crystal; case; theory; remark; nearest-neighbor Ni–P distance [Å]; distance between Ni and its 2nd closest neighboring P atom [Å]; interatomic distance r(Ni–P) to the 3rd closest P atom [Å]; nearest-neighbor Ni–In distance [Å]; distance from Ni to each of its 2nd to 3rd closest In neighbors [Å]
InP; point defect Ni_i, charge state +1, 1 unpaired electron; DFT (PBEsol); "its small supercell probably lowers the symmetry; from a small supercell, whose images affect the defect strongly"; 2.27; 2.31; 2.35; 2.66; 2.72